Calculated properties

## substitutional H atom in the top layer of Ti(0001), H relaxed to one side of the vacancy, including the energy of vacancy formation
rev-vdW-DF2 results
remark: this method missed its lab check on pure metals; magnetic, but relaxed without spin; metastable, as the impurity lies lower away from the site
substitution energy of H for Ti, H from gaseous ½ H2, Ti returned to solid Ti: 0.03 eV
segregation energy E_seg with respect to the same type of site at a depth of 4.5 Å (negative if this site is favoured): -1.28 eV

## monoclinic ZrO2, space group P21/c, anion-doped with nitrogen (3.12% of anion sites) and containing 1.56% compensating oxygen vacancies, in its most stable orientation for a coherent match to the (111) plane of the polar polymorph under +2% biaxial strain, Zr32O61N2 supercell
HSE06 on r²SCAN+rVV10 geometries results
remark: not checked against measurements
energy difference from the polar Pca2_1 film, E − E_film(Pca2_1): -19.0 meV per formula unit

## ordered In0.5Ga0.5As, recoil event initiated on the gallium sublattice, zinc blende with CuAu-type order, bonded to 4 As, 144-atom cell at 0 K, knock-on along [-0.75 1 0.93], 65° off the nearest bond, miss distance 2.0 Å at the In atom 3.6 Å ahead, one trajectory, 8.29 eV recoil
r²SCAN molecular dynamics results
primary knock-on atom (PKA) kinetic energy Ek at a simulation time of 5.19 fs: 8.09 eV
primary knock-on atom (PKA) kinetic energy Ek at a simulation time of 7.56 fs: 7.92 eV
primary knock-on atom (PKA) kinetic energy Ek at a simulation time of 12.4 fs: 7.50 eV
primary knock-on atom (PKA) kinetic energy Ek at a simulation time of 17.38 fs: 7.05 eV
primary knock-on atom (PKA) kinetic energy Ek at a simulation time of 27.81 fs: 6.18 eV
primary knock-on atom (PKA) kinetic energy Ek at a simulation time of 39.04 fs: 5.17 eV

## gas-phase silyl group transfer between SiBr4 and SiHCl3 producing SiBr3SiCl3 and HBr
PW6B95-D3(BJ)//ωB97X-D3(BJ) results
remark: not checked against measurements
ΔH_rxn at 298 K: 72.8 kJ mol⁻¹

## zinc-blende GaSb (F-43m), Be on Ga's site next to interstitial H, in its lowest form at each charge
HSE06 results
remark: not checked against measurements
change in defect formation energy at -1.5% volumetric strain under hydrostatic deformation, charge state 0: -11 meV
change in defect formation energy at +1.5% volumetric strain under hydrostatic deformation, charge state 0: 10 meV
strain-induced change in formation energy of the defect in charge state 0, most favourable orientation, (001) biaxial strain of -2%: -26 meV
strain-induced change in formation energy of the defect in charge state 0, most favourable orientation, (001) biaxial strain of +2%: 11 meV
change in defect formation energy at -1% strain under uniaxial stress along [110] for charge state 0, most favorable orientation: -12 meV
change in defect formation energy at +1% strain under uniaxial stress along [110] for charge state 0, most favorable orientation: -5 meV

## reaction Zr(cyclo[CCHCHCHCH])CpCl2* → ZrCpCl2* + cyclo[CCHCHCHCH]* on Al-terminated D023-ZrAl3(110)
optB88-vdW//rev-vdW-DF2 results
remark: this method puts whole depositions too far uphill
reaction energy with each species adsorbed separately: 0.01 eV

## Cu (Fm-3m), randomly placed Zn atoms on Cu sites, 5.8 per 100 lattice sites
PBEsol results
N(EF): 0.29 states/(eV atom)

## cyclo[CH2CH2CH2CHCHCH] adsorbed on Ir(100)
rev-vdW-DF2 results
net adsorbate charge (Bader partitioning of the electron density): -0.07 e
ΔΦ_ads at an area of 1.19 nm² per adsorbate: -0.93 eV
largest harmonic frequency of the adsorbed species: 2968 cm⁻¹

## stibnite Sb2S3 (Pnma), interstitial Na, with the pure elements as reservoirs
r²SCAN+rVV10 with HSE06 band edges results
remark: a lower state may be missing; not checked against measurements
formation energy ΔEf with the Fermi level at the center of the bandgap: -1.32 eV
favored charge state for the Fermi level at the gap center: 1 e

## a-InGaZnO (In:Ga:Zn = 5:1:6), O atom (bonded to 4 In; 3.71 Å from the defect) at an O vacancy with one H 3.2 Å away (charge -1; as H on metal; the missing O was bonded to 1 In, 1 Ga and 1 Zn; the metals nearest to the vacant site are In at 1.7 Å, In at 2.0 Å, In at 2.3 Å, Zn at 2.3 Å and Zn at 3.7 Å)
r2SCAN results
remark: not checked against measurements; a learned potential made the glass; the structure isn't a minimum in HSE06; metals trap two of the electrons, and in HSE06 such forms are almost never as stable as charge +1; without the cell's charged background, about 0.2 eV higher per unit of positive charge; with the core hole its sign may differ
O 1s XPS binding energy shift (initial-state approximation) referenced to the mean of all O sites in the defect-free film: 0.47 eV
defect-induced initial-state shift in the O 1s binding energy of the same atom: -0.17 eV

## MgO (No. 225), Sc_Mg, charge 0, spin 1/2, about D4h symmetry, nucleus: O with 5 Mg at 2.02 to 2.11 Å and 1 Sc at 2.21 Å, 2.21 Å from the atom with the most spin, mean of 4 alike
DD-PBE0 on HSE06 geometries results
a_iso(¹⁷O): 1.04 MHz
anisotropic part b of the ¹⁷O hyperfine interaction (A∥ = a_iso + 2b): -4.32 MHz
¹⁷O nuclear quadrupole coupling e²Qq/h: -0.76 MHz
N↑ − N↓ in the atom's Voronoi cell: 0.040 electrons

## ZrB2 (No. 191), Be_B, Δμi ≤ 0 and vacancy E_f ≥ 0 as the only bounds on the rich limits, no limits from other compounds
r2SCAN results
remark: not checked against measurements; may not be converged with the cell's size
dissolution energy of Be from bulk Be (Zr-rich): -0.75 eV
dissolution energy of Be from bulk Be (B-rich): 0.85 eV

## gaseous WCp, name: (cyclopentadienyl)tungsten
PBE0-D3(BJ)//ωB97X-D3(BJ) results
remark: a ground state's spin is unsure; a structure keeps a stray imaginary mode
EA_adiab: 0.68 eV

## amorphous indium gallium oxide with an atomic In:Ga ratio of 1:5, In atom (with a share of the trapped electrons; neighbours O at 2.09, 2.18, 2.23 and 2.42 Å; nearest metal Ga at 2.58 Å; 3.24 Å from the defect) at an O vacancy holding one H (charge -1; as H on metal; the missing O was bonded to 3 Ga; nearest metals Ga at 1.7 Å, Ga at 1.8 Å, Ga at 2.2 Å, In at 3.2 Å and Ga at 3.4 Å)
r2SCAN results
remark: a learned potential made the glass; metals trap two of the electrons, and in HSE06 such forms are almost never as stable as charge +1
ns(defect) − ns(no defect) within the same atom's sphere: 0.16

## SiH2(NHtBu)2 adsorbed on Ge(100)-(2×1), with one OH and one H on each dimer, and every OH on the same side of the row, coverage 0.39 per nm², reacted: split into SiC8H22N2O (with OH from the surface, unbound) and H (on Ge), 1 Si-H bond opened
ωB97M-V//r²SCAN+rVV10 results
remark: not checked against measurements; other products may be lower
ΔE_ads, reactive, from the gas phase (exothermic < 0): -1.72 eV

## amorphous In-Ga-Zn oxide (In:Ga:Zn = 1:1:2), O atom (bonded to 2 Ga and 1 Zn; 3.97 Å from the defect) at interstitial H (charge -1; as H on metal; nearest metals Zn at 1.6 Å, Ga at 1.7 Å, Ga at 3.5 Å, In at 3.5 Å and In at 3.6 Å)
r2SCAN results
remark: such values missed their lab check; a learned potential made the glass; usually not the lowest form at this charge
¹⁷O quadrupolar coupling constant C_Q: 4.83 MHz
quadrupole asymmetry parameter η: 0.43

## beta-Ga2O3 (C2/m), Fe on Ga's site next to N on O's site, charge +1, spin 5/2, on the Ga site with 6 O at a mean 2.00 Å and the O site with 3 Ga at a mean 1.87 Å, about Cs symmetry, nucleus: O with 3 Ga at 1.82 to 2.06 Å and 1 Fe at 2.13 Å, 2.13 Å from the atom with the most spin, mean of 2 alike
HSE06 results
¹⁷O principal hyperfine coupling constant (smallest in magnitude): -6.74 MHz
oxygen-17 hyperfine interaction tensor eigenvalue with the middle absolute value: -6.86 MHz
largest-magnitude principal value of the ¹⁷O hyperfine tensor: -14.8 MHz
core contribution to the ¹⁷O Fermi contact term: 1.79 MHz

## surface-hydroxylated m-ZrO2(-111) (4.5 OH_br/nm²), C atom (bonded to 3 H and O; one of 4 alike) of intact adsorbed Hf(OMe)4, coverage 0.75 × 10¹⁴ cm⁻²
r²SCAN+rVV10 results
remark: a bond of the surface opens
smallest bonded C–H distance: 1.09 Å
C-H bond length (max): 1.10 Å
d(C–O): 1.40 Å
Δz above the uppermost heavy atom of the adsorbate-free surface: 4.0 Å

## extra molybdenum atom in sp² amorphous BN, defect charge +1, EF at mid-gap, mean over cells (lowest-energy site in each)
PBEsol on r²SCAN geometries results
remark: not checked against measurements; the glass is a bond-switching model; the glass settled further in some cells; this method may prefer other sites
formation energy in the Mo-rich limit (bulk Mo reference): 2.51 eV
E_sol (ref. free Mo atom): -4.61 eV

## gaseous OsCl4, name: osmium tetrachloride
G0W0@ωB97X-D3(BJ)//ωB97X-D3(BJ) results
remark: not checked against measurements; a ground state's spin is unsure
ionization energy of occupied level 7, counted from the highest, degenerate levels grouped: 12.1 eV
ionization energy of occupied level 8, counted from the highest, degenerate levels grouped: 12.4 eV
ionization energy of occupied level 9, counted from the highest, degenerate levels grouped: 13.0 eV
ionization energy of occupied level 10, counted from the highest, degenerate levels grouped: 13.4 eV
ionization energy of occupied level 11, counted from the highest, degenerate levels grouped: 13.5 eV
ionization energy of occupied level 12, counted from the highest, degenerate levels grouped: 13.7 eV

## atomic H adsorbed on Ru(10-15) precovered with 1.2 cymene per nm², 1.69 nm² cell, cymene: p-cymene
RPBE//rev-vdW-DF2 results
remark: the same calculation in rev-vdW-DF2 missed its lab check on clean surfaces; the clean surface's cell may differ in width
weakening of adsorption relative to the clean surface (positive if weaker): -0.21 eV

## diamond (C), nearest-neighbor C_i–Sn_C pair, charge -2, Cs symmetry, local vibrational mode: the 3rd highest of 6 found about its light atoms, mostly of atoms other than the defect's C
r2SCAN results
remark: the defect has a further local mode, which wasn't calculated
proportion of the vibrational mode's kinetic energy localised on one carbon atom 1.38 Å from the defect's carbon: 0.47
largest single-atom fractional contribution to the kinetic energy of the mode among 3 nearby carbon atoms: 0.21
fraction of the mode's kinetic energy on a nearby C atom (2nd largest contribution among 3 such atoms): 0.17
proportion of the vibrational mode's kinetic energy localised on one carbon atom 1.32 Å from the defect's carbon: 0.06
mode kinetic energy fraction on the 3rd-largest contributor of 3 nearby C atoms: 0.02

## hydroxylated (-111) surface of monoclinic HfO2 with 2.3 terminal OH/nm² and 2.3 bridging OH/nm², band of the bend of OH bonded to two Hf (the 2nd highest in wavenumber of 5 such; one mode per cell) at the reacting site before the step O-H* + RuCp2 → O-Ru(C5H5)* + CpH, cell area 1.3 nm²
r²SCAN+rVV10 results
remark: such values missed their lab check in r2SCAN+rVV10
ν̃_harm: 949 cm⁻¹
harmonic frequency of the deuterated isotopologue (D replacing H): 690 cm⁻¹

## amorphous indium zinc oxide with an atomic In:Zn ratio of 1:5, Zn atom (neighbours O at 1.81, 1.90 and 1.94 Å; nearest metal Zn at 2.70 Å; 2.26 Å from the defect) at interstitial H (charge +1; as a hydroxyl; nearest metals Zn at 2.3 Å, Zn at 2.4 Å, Zn at 2.6 Å, Zn at 2.7 Å and Zn at 2.8 Å)
HSE06 on r²SCAN geometries results
remark: such values missed their lab check; a learned potential made the glass; includes a lasting rearrangement of the glass
⁶⁷Zn quadrupole coupling C_Q (eQV_zz/h): 57.3 MHz
quadrupole asymmetry parameter η: 0.58

## α-cristobalite SiO2(101) surface with 4.9 single silanol groups/nm², reaction O-SiH2I* + OH → O-SiHI* + H2O (hydrogen abstraction by a radical; following O-H* + SiH2I2 → O-SiH2I* + HI; the grafted Si is bonded to one O of the surface), 1.63 nm² supercell
transition-state theory on HSE06-D3(BJ)//r²SCAN+rVV10 with a ωB97M-V cluster correction results
remark: not checked against measurements; a lower path may exist; depends by tenths of an eV on whether the radical is hydrogen-bonded; depends on whether the radical takes a hydrogen bond; the saddle may be that of another motion
log10 of the reaction rate per free site (s⁻¹) from the gas phase at 1 Torr and 200 °C: 5.0
log10 of the reaction rate per free site (s⁻¹) from the gas phase at 1 Torr and 300 °C: 4.8
log10 of the reaction rate per free site (s⁻¹) from the gas phase at 1 Torr and 400 °C: 4.7
base-10 logarithm of the forward reaction rate constant (s⁻¹) from the adsorbed complex at 100 °C: 11.0
base-10 logarithm of the forward reaction rate constant (s⁻¹) from the adsorbed complex at 200 °C: 11.5
base-10 logarithm of the forward reaction rate constant (s⁻¹) from the adsorbed complex at 300 °C: 11.8

## previously adsorbate-free (10-10) face of GaN loaded with 1.0 HBr per square nanometer, 0.99 nm² surface cell
r²SCAN+rVV10 results
⟨q_Bader⟩, added H, CN_N = 1: 0.38 e
mean length of the H-N bonds formed by added H with N coordination number 1: 1.021 Å

## heavily magnesium-doped 3C-SiC (F-43m, doping concentration 1.5×10²¹ cm⁻³, 3.12% C-site substitution), ordered neutral dopants, r2SCAN lattice parameters of the pristine host, site symmetry 3m, spin-orbit coupling neglected
r2SCAN results
remark: not checked against measurements; another form is close in energy, and other methods may prefer it
dopant-induced VB edge shift (host-core reference): -0.180 eV
Bloch character retained by the valence band edge: 78 %
Mg share of the VB edge: 0.3 %

## Hf0.75Zr0.25O2:Ti (Pca2₁, Ti on 3.12% of cation sites), fully relaxed, single Hf23Zr8TiO64 SQS
r²SCAN+rVV10 results
cell volume normalized per cation site: 33.16 Å³
mean polar off-site displacement of the anion sublattice from fluorite: 0.286 Å

## hydroxylated (0001) slab of hexagonal La2O3 (OH coverage: 10.0 nm⁻²), C atom (in C4H10AlO; bonded to 3 H and Al) of the adsorbed product of the step O-H* + AlMe2(OiPr) → O-AlMe(OiPr)* + CH4, coverage 0.83 × 10¹⁴ cm⁻²
PBEsol ΔSCF on r²SCAN+rVV10 geometries results
remark: its lab check passed, but had no case like this; one of several forms of this termination; the surface is metastable, as it has a lower form; the product may have lower forms; a little less sure, as it converged slowly
C 1s binding energy (referenced to the vacuum level of the adsorbate-free surface, calibrated to one measured line): 287.72 eV

## gas-phase dissociation GeMe3(NMe2) → GeMe2(NMe2) + CH3
CCSD(T)//ωB97X-D3(BJ) results
remark: not checked against measurements
bond dissociation energy (BDE) at 0 K: 3.34 eV

## inward diffusion of H into Si-terminated hexagonal MoSi2(10-11), 1.4 H/nm², most stable site at depth ≤ 2.15 Å → most stable site at 2.15–4.3 Å depth
rev-vdW-DF2 results
remark: not checked against measurements; not the effective barrier, as the route passes a lower minimum that would trap the atom
ETS − EIS without zero-point energy: 0.44 eV

## O vacancy near the interface of SiO2 on Si0.5Ge0.5(001) strained to Si, 5.7 Å into the amorphous SiO2 from interface 1, total charge 0, reaction: Si-Si + H2 → Si-H + H-Si
HSE06 + transition-state theory with a kT/h prefactor results
remark: one path at one site in one model; not checked against measurements
log10(k_rev/s⁻¹) with zero-point energy correction at 125 °C: -30.5
log10(k_rev/s⁻¹) with zero-point energy correction at 400 °C: -12.5